Computed values

Ga2 Mg1 Te4 (space group R-3m, rhombohedral)
functional: r²SCAN+rVV10
remark: doubtful: the gap is so narrow that the bands may be inverted
hole effective mass (harmonic mean over directions): 0.876 m0

Bi1 O8 Sb1 V2 (space group I-4, tetragonal)
functional: PBEsol
hole effective mass (harmonic mean over directions): 1.171 m0
highest zone-center phonon frequency of the computed cell: 791.5 cm-1

SiO₂ (silicon(IV) oxide) (space group Ibam, orthorhombic)
functional: r²SCAN
remark: doubtful
hole effective mass (harmonic mean over directions): 3.323 m0

Ga4 Ge1 Mg2 N8 Sn1 (space group Amm2, orthorhombic)
functional: PBEsol
remark: doubtful
hole effective mass (harmonic mean over directions): 1.230 m0

Al1 Ga1 Se3 (space group C2/m, monoclinic), ultrathin sheet, thickness 1 layer
functional: rev-vdW-DF2
hole effective mass (harmonic mean over directions): 2.586 m0

Cd4 O8 Ti1 Zr1 (space group P222₁, orthorhombic)
functional: r²SCAN
hole effective mass (harmonic mean over directions): 1.604 m0
median energy of optical excitations: 6.998 eV
energy relative to the composition-weighted average of Cd₂TiO₄ and Cd₂ZrO₄ in their P4322 forms: 4.260 meV per atom

beta-indium(II) selenide (space group P6₃/mmc, hexagonal), ultrathin sheet, N = 2 layers
functional: LDA
hole effective mass (harmonic mean over directions): 2.046 m0

CdI2-type silicon(IV) sulfide (space group P-3m1, trigonal), ultrathin sheet, thickness 1 layer
functional: LDA
hole effective mass (harmonic mean over directions): 0.318 m0